Computed values

Calculations on a (100)-oriented film of MgF2 (about 9 Å thick, with H for the outermost F) with DFT-PBEsol yield an electron affinity (EA) of 2.29 eV.